Calculated properties

Si3N4, Si recoil, β-Si3N4 structure, bonded to 4 N, 182-atom cell at 0 K, kicked along [0.18 -0.36 0.18 -1], 49° from pointing at a bonded neighbour, on a line that passes 0.8 Å from the Si atom 4.1 Å ahead, one trajectory after a recoil of 67.5 eV | r2SCAN molecular dynamics | PKA displacement at t = 3.67 fs: 0.77 Å | PKA displacement at t = 5.3 fs: 1.09 Å | PKA displacement at t = 7.56 fs: 1.53 Å | PKA displacement at t = 11.1 fs: 2.19 Å | PKA displacement at t = 16.17 fs: 3.00 Å | PKA displacement at t = 24.57 fs: 3.54 Å
GaAs (F-43m), As recoil, 14.3 eV PKA bonded to 4 Ga, 144-atom supercell, 0 K, recoil along [0.75 0.4 1], 54° from the direction to a bonded neighbor, impact parameter 1.3 Å relative to the As atom 3.8 Å ahead, single trajectory | r2SCAN molecular dynamics | PKA displacement at t = 60.43 fs: 2.82 Å | PKA displacement at t = 93.27 fs: 3.56 Å | PKA displacement at t = 139.82 fs: 4.29 Å | PKA displacement at t = 199.82 fs: 4.69 Å | PKA displacement at t = 304.82 fs: 5.07 Å | PKA displacement at t = 454.82 fs: 4.33 Å
Al2O3, O recoil, corundum, CN = 4 (Al), 190 atoms, 0 K, one run with E_PKA = 39.1 eV, direction [-0.23 1 -0.77 0.51], 55° off a PKA-to-ligand vector, impact parameter b = 0.7 Å to O 2.6 Å ahead | r2SCAN molecular dynamics | PKA displacement at t = 27.37 fs: 3.86 Å | PKA displacement at t = 42.4 fs: 4.65 Å | PKA displacement at t = 62.84 fs: 4.98 Å | PKA displacement at t = 92.33 fs: 5.05 Å | PKA displacement at t = 138.94 fs: 4.61 Å | PKA displacement at t = 208.87 fs: 4.64 Å
ordered Si0.5Ge0.5 (F-43m), Ge recoil, E_PKA = 27.1 eV, one run, T = 0 K, 144 atoms, CN = 4 (Si), initial velocity ≈3° off [110] and 33° off the PKA→bonded neighbor vector, impact parameter b = 0.2 Å to Ge 3.9 Å ahead | r2SCAN molecular dynamics | PKA displacement at t = 58.26 fs: 2.89 Å | PKA displacement at t = 88.98 fs: 3.39 Å | PKA displacement at t = 132.22 fs: 3.95 Å